crystal, space group, system, method, remark, result
Ag2Au3Zn3, Immm, -, DFT-r2SCAN, -, bulk modulus 126 GPa
Y2ZnO4, C2/m, -, r2SCANh, -, calculated band gap 4.39 eV
Li2ZnGeO4, Pc, (011) surface, DFT-r2SCAN, may be polar, surface energy 0.97 J/m2
Nd3AsSe2, Immm, "gap: HSE06, wavelength: 193, period: 100, width: 30, height: 150", "r2SCAN+rVV10, with independent particles", -, film's refractive index n at 193 nm 2.08; film's extinction coefficient k at 193 nm 2.02
CaCd4Te5, I-4m2, -, r2SCAN+rVV10, -, bulk modulus 38 GPa
SnGe2O6, P42/mnm, carriers: electrons, "full matrix elements in PBEsol, on HSE06's bands", -, electron mobility from full matrix elements 400 cm²/(V s)
MgAg6Sn, P-6m2, -, DFT-r2SCAN, -, ratio of the second-greatest to the greatest of the three principal plasma energies 0.91; share of sunlight that a flat surface absorbs 19 %; transmittance of daylight through a film 10 nm thick 31 %; plasmonic quality −ε1/ε2 at 633 nm 1.42; reflectance at 633 nm 78 %; contrast of the reflectance between polarisations at 633 nm 3 points
Zr2AlSi2, P4/mbm, -, DFT-r2SCAN, -, root-mean-square Fermi velocity 3.58 10⁵ m/s; plasma frequency along a 4.00 eV; plasma frequency along b 4.00 eV; plasma frequency along c 3.28 eV